Simulation summary

## ordered Ba₀.₂₅Sr₀.₇₅Al₂ (P4mm, tetragonal)
r2SCAN results
density: 3.15 g/cm³
energy above competing phases: 19 meV/atom
cohesive energy: 3.30 eV/atom
states at Fermi level: 0.20 per eV per atom

## RhB (Cmcm, orthorhombic)
r2SCAN results
density: 9.65 g/cm³
energy above competing phases: 95 meV/atom
cohesive energy: 6.16 eV/atom
states at Fermi level: 0.21 per eV per atom

## CIPS (CuInP₂S₆) (Cc, monoclinic)
r2SCAN results
density: 3.26 g/cm³
energy above competing phases: 0 meV/atom
cohesive energy: 3.53 eV/atom

## benitoite-type BaTiSi₃O₉
r2SCAN results
density: 3.66 g/cm³
energy above competing phases: -21 meV/atom
cohesive energy: 6.51 eV/atom
expt.: density = 3.64 g/cm³ (benitoite, measured specific gravity)